Task: estimate the LAK on r2SCAN geometries result for a Zn atom (bonded to 4 O; 3.95 Å from the defect) at an O vacancy (charge 0; the missing O was bonded to 3 In and 1 Zn; nearest metals In at 1.8 Å, Zn at 1.8 Å, In at 2.2 Å, In at 2.9 Å and Zn at 3.7 Å) in amorphous In-Ga-Zn oxide (In:Ga:Zn = 1:1:2) (remark: such values missed their lab check; a learned potential made the glass).
Answer: nuclear quadrupole coupling constant C_Q of ⁶⁷Zn 21.7 MHz